{"formula": "SnGeSi4", "sg": "P3m1", "case": "+1.5% uniaxial strain along [1-100]", "xc": "DFT (PBE)", "energy relative to the unstrained structure [meV/atom]": 2.000, "uniaxial tensile stress (negative in compression) [GPa]": 1.829}
{"formula": "CNZr2", "sg": "Fmmm, #69", "xc": "DFT (PBEsol)", "DOS within ~0.4 eV of E_F [states/eV per atom]": 0.235}
{"formula": "Au3Cu2Ag3", "sg": "P-4m2", "case": "+3% biaxial strain in the (001) plane", "xc": "EAM (force field)", "energy relative to the unstrained structure [meV/atom]": 7.577, "direction-averaged in-plane stress σ_ip (positive for tension) [GPa]": 2.255}
{"formula": "HfRuN2", "sg": "P-6m2", "xc": "SevenNet-0 (machine-learned potential)", "minimum optical phonon frequency ω_min at the Γ point (imaginary modes negative) [cm^-1]": -370.3}